Computed values

Task: estimate the HSEsol result for RuPtRhAl (F$\bar{4}$3m).
Answer: mean atomic volume 14 Å^3/atom

Q: What does DFT-PBEsol give for α-NiMoO4 (C2/m) (+1.6% biaxial strain in the (001) plane)?
A: The mean atomic volume is 12 Å^3/atom.

Task: estimate the rev-vdW-DF2 result for ReWTe$_4$ (P$\bar{3}$m1).
Answer: mean atomic volume 26 Å^3/atom

Task: estimate the hybrid DFT (HSE06) result for TiNb2In (P42/mmc).
Answer: mean atomic volume 18 Å^3/atom